Computed values

r2SCAN predicts that P on the Al sublattice at the Σ7 (321)[-111] symmetric tilt GB of CsCl-ordered NiAl (Al substitutional site, 0.5 Å off the boundary plane, 1 solute/0.92 nm²) (remark: not checked against measurements) has an energy of the segregated solute minus that of the solute on a substitutional site in bulk NiAl of -0.61 eV.